DFT-HSE06 predicts that NaNbN2 (space group P21/c) has a calculated band gap of 2.52 eV.
DFT-HSE06 predicts that Sr8Bi3SbTe2 (space group #1) has a calculated band gap of 1.61 eV.
r2SCAN+rVV10 gives CsSc3S4 (space group R-3m) a calculated band gap of 0.00 eV.
DFT-HSE06 gives rhombohedral K2Sn2O3 a calculated band gap of 1.64 eV.